Simulation summary

| Formula | Case | Method | Remark | Result |
|---|---|---|---|---|
| a Ge dangling bond (backed by three Ge) near the interface of GeO2 on Ge(001) | 0.9 Å into the Ge from interface 1, total charge 0, reaction: Ge• + H2O → Ge-OH + H | r²SCAN + transition-state theory with a kT/h prefactor | one path at one site in one model; the bonds that change differ from those named; the released atom ends up bonded, not free; may include a change elsewhere in the stack; not checked against measurements | log10 of the reverse-reaction rate per second with zero-point vibrational energy correction, 125 °C 9.4; log10 of the reverse-reaction rate per second with zero-point vibrational energy correction, 400 °C 11.1 |
| the reaction MoP(PF3)* → Mo(PF3)* + P* on Mo/N-terminated β-Mo2N(001) | - | r²SCAN+rVV10//rev-vdW-DF2 | this method puts whole depositions too far uphill | reaction energy with each species adsorbed separately 0.26 eV |
| the reaction MoOCl4* + Al* → MoOCl3* + AlCl* on Mo(321) precovered with 5.4 Al per nm² | 1.11 nm² cell | harmonic transition-state theory on RPBE//rev-vdW-DF2 | an adsorbed state may be short-lived; it may split as it lands; only an estimate, as no saddle converged; may be too fast, as any rise to the separated fragments isn't counted | log₁₀(k_1/s⁻¹), forward step, per site with θ = 1 for each adsorbed reactant, T = 200 °C 8.5; log₁₀(k_1/s⁻¹), forward step, per site with θ = 1 for each adsorbed reactant, T = 300 °C 9.3; log₁₀(k_1/s⁻¹), forward step, per site with θ = 1 for each adsorbed reactant, T = 400 °C 9.8 |
| the reaction SiH2I2* → SiHI2* + H* on Si-terminated tetragonal MoSi2(112) precovered with 5.6 I per nm² | 1.24 nm² cell | harmonic transition-state theory on RPBE//rev-vdW-DF2 | the barrier may be far too high, as the path may not begin at the reactant's lowest pose; the surface itself rearranges; the layer rearranges into a higher form than its reference, and a lower one may exist; the search may have missed a lower arrangement of the layer | log10(reaction probability per collision from the gas) at 300 °C, site blocking by the layer ignored -28.1 |